Calculated properties

Within DFT (PBE), a (110) film of Cs2PtBr6 (about 8 Å thick (on the ordered crystal's own axes), with F for the outermost Br) is found to have an ionization energy of 5.86 eV.

Within PET-MAD-S 1.6 (machine-learned potential), intermetallic NbW (001) [P2₁/m, #11] (15.9 Å thick layer) is found to have a surface energy of 2.86 J/m2.

Within DFT (PBE), the (010) surface of TiSiO4 [Cmmm] (9.6 Å film) is found to have a calculated smallest direct gap of 0.580 eV.

Within PBE0, a neutral hydrogen interstitial defect (Hᵢ) in t-Se (cell size N_atoms = 27) (remark: doubtful) is found to have a net spin moment of the cell of 0.000 μB and a largest spin moment on one atom of 0.000 μB.